{"formula": "Heusler ZrPd₂Al", "sg": "Fm-3m, No. 225", "case": "+3% equibiaxial strain in (001), other strain components zero", "xc": "DFT (r2SCAN)", "average nearest-neighbor distance [Å]": 2.837, "smallest first-neighbour distance of palladium [Å]": 2.837, "largest Pd–ligand distance in the first coordination shell [Å]": 2.837}
{"formula": "BaMgSe₂", "sg": "Cmcm, No. 63", "case": "in the BaMgS₂ lattice", "xc": "DFT (r2SCAN)", "average nearest-neighbor distance [Å]": 2.639, "average Se-site bond length (2 nearest neighbors) [Å]": 2.467}
{"formula": "LaScCu₂O₂Te₂", "sg": "P4mm, No. 99", "case": "in the YScCu₂O₂Te₂ lattice", "xc": "DFT (PBEsol)", "average nearest-neighbor distance [Å]": 2.380, "average La-site bond length (4 nearest neighbors) [Å]": 2.341}
{"formula": "InGa₃As₂Sb₂", "sg": "R3m, No. 160", "case": "in the InAl₃As₂Sb₂ lattice", "xc": "DFT (r2SCAN)", "average nearest-neighbor distance [Å]": 2.547, "average Ga-site bond length (4 nearest neighbors) [Å]": 2.591}
{"formula": "tantalum pentoxide (Ta₂O₅)", "sg": "Cmmm, No. 65", "case": "under +3.6% shear between [100] and [010]", "xc": "DFT (PBEsol)", "average nearest-neighbor distance [Å]": 1.927, "smallest first-neighbour distance of tantalum [Å]": 1.900, "largest Ta–ligand distance in the first coordination shell [Å]": 2.193}
{"formula": "RbBaAs", "sg": "P63/mmc", "case": "on the lattice of KBaAs", "xc": "hybrid DFT (HSE06)", "average nearest-neighbor distance [Å]": 3.385, "average Rb-site bond length (14 nearest neighbors) [Å]": 3.720}
{"formula": "CdSn₄O₅", "sg": "I-4m2, No. 119", "case": "in the CdZn₄O₅ lattice", "xc": "DFT (PBEsol)", "average nearest-neighbor distance [Å]": 1.997, "average Sn-site bond length (4 nearest neighbors) [Å]": 2.011}
{"formula": "Mg₂ZnSe₂Te", "sg": "I-4m2, No. 119", "case": "in the Cd₂ZnSe₂Te lattice", "xc": "DFT (r2SCAN)", "average nearest-neighbor distance [Å]": 2.611, "average Mg-site bond length (4 nearest neighbors) [Å]": 2.709}
{"formula": "ordered Sn₀.₂₅Si₀.₇₅", "sg": "R3m, No. 160", "case": "in the GeSi₃ lattice", "xc": "DFT (r2SCAN)", "average nearest-neighbor distance [Å]": 2.321, "average Sn-site bond length (4 nearest neighbors) [Å]": 2.451}
{"formula": "CaZnAgGa", "sg": "F-43m, No. 216", "case": "in the CaMgAgGa lattice", "xc": "DFT (r2SCAN)", "average nearest-neighbor distance [Å]": 3.019, "average Zn-site bond length (8 nearest neighbors) [Å]": 3.019}
{"formula": "Ag₂GeTe₂Se", "sg": "Cmc2₁, No. 36", "case": "in the Ag₂GeTe₂S lattice", "xc": "DFT (r2SCAN)", "average nearest-neighbor distance [Å]": 2.524, "average Se-site bond length (4 nearest neighbors) [Å]": 2.537}
{"formula": "MgGaTlSe₂Te₂", "sg": "C2, No. 5", "case": "under +4.5% shear between [001] and [010]", "xc": "hybrid DFT (HSE06)", "average nearest-neighbor distance [Å]": 2.554, "smallest first-neighbour distance of gallium [Å]": 2.431, "largest Ga–ligand distance in the first coordination shell [Å]": 2.640}
{"formula": "AuAgIn4", "sg": "P2/m", "case": "on the lattice of AuAgSn4", "xc": "DFT (PBEsol)", "average nearest-neighbor distance [Å]": 2.860, "average In-site bond length (10 nearest neighbors) [Å]": 3.164}
{"formula": "InGa₅As₆", "sg": "P31m, No. 157", "case": "uniaxial ε_[11-20] = +3%, ε⊥ = 0", "xc": "hybrid DFT (HSE06)", "average nearest-neighbor distance [Å]": 2.491, "smallest first-neighbour distance of arsenic [Å]": 2.462, "largest As–ligand distance in the first coordination shell [Å]": 2.657}
{"formula": "OsTeSe", "sg": "Pmn21", "case": "on the lattice of FeTeSe", "xc": "DFT (r2SCAN)", "average nearest-neighbor distance [Å]": 2.456, "average Os-site bond length (6 nearest neighbors) [Å]": 2.483}
{"formula": "La₆MoO₁₂", "sg": "R-3, No. 148", "case": "+1.5% equibiaxial strain in (10-10), other strain components zero", "xc": "DFT (r2SCAN)", "average nearest-neighbor distance [Å]": 2.203, "smallest first-neighbour distance of lanthanum [Å]": 2.338, "largest La–ligand distance in the first coordination shell [Å]": 2.847}
{"formula": "Pb₄Cd₂S₃Se₃", "sg": "C2/m, No. 12", "case": "uniaxial ε_[010] = +2.25%, ε⊥ = 0", "xc": "hybrid DFT (HSE06)", "average nearest-neighbor distance [Å]": 2.859, "smallest first-neighbour distance of lead [Å]": 2.929, "largest Pb–ligand distance in the first coordination shell [Å]": 3.164}
{"formula": "BeCu2", "sg": "I4/mmm", "case": "on the lattice of BeAu2", "xc": "DFT (r2SCAN)", "average nearest-neighbor distance [Å]": 2.519, "average Cu-site bond length (4 nearest neighbors) [Å]": 2.519}
{"formula": "zinc-blende BeSe", "sg": "F-43m", "case": "+2.4% biaxial strain in the (111) plane, other dimensions held", "xc": "DFT (r2SCAN)", "average nearest-neighbor distance [Å]": 2.249, "smallest first-neighbour distance of selenium [Å]": 2.249, "largest Se–ligand distance in the first coordination shell [Å]": 2.281}
{"formula": "ZrVBi", "sg": "I4/mmm, No. 139", "case": "in the ZrVSb lattice", "xc": "DFT (r2SCAN)", "average nearest-neighbor distance [Å]": 2.816, "average Bi-site bond length (9 nearest neighbors) [Å]": 2.846}
{"formula": "Pb3CdSe4", "sg": "C2/m", "case": "-2.25% biaxial strain in the (010) plane, other dimensions held", "xc": "DFT (r2SCAN)", "average nearest-neighbor distance [Å]": 2.889, "smallest first-neighbour distance of lead [Å]": 2.950, "largest Pb–ligand distance in the first coordination shell [Å]": 3.105}
{"formula": "Ru₅Al", "sg": "P-62m, No. 189", "case": "in the Cu₅Al lattice", "xc": "DFT (r2SCAN)", "average nearest-neighbor distance [Å]": 2.543, "average Ru-site bond length (12 nearest neighbors) [Å]": 2.560}
{"formula": "Ti₃Cu₄", "sg": "I4/mmm, No. 139", "case": "+2% equibiaxial strain in (001), other strain components zero", "xc": "DFT (r2SCAN)", "average nearest-neighbor distance [Å]": 2.613, "smallest first-neighbour distance of titanium [Å]": 2.640, "largest Ti–ligand distance in the first coordination shell [Å]": 3.177}
{"formula": "Mg3Zn2O5", "sg": "I4/mmm", "case": "+5.4% shear strain between [001] and [100]", "xc": "DFT (r2SCAN)", "average nearest-neighbor distance [Å]": 2.098, "smallest first-neighbour distance of oxygen [Å]": 2.081, "largest O–ligand distance in the first coordination shell [Å]": 2.159}